{"formula": "AlNbO₄(100) surface", "sg": "P2₁, monoclinic", "case": "t_film = 14.6 Å", "xc": "r²SCAN", "surface energy σ [J/m2]": 1.3}